formula & symmetry & theory & volume [Å^3/atom] \\
\hline
rhombohedral Li2SbNbO6 & No. 148 & r²SCAN & 10.5 \\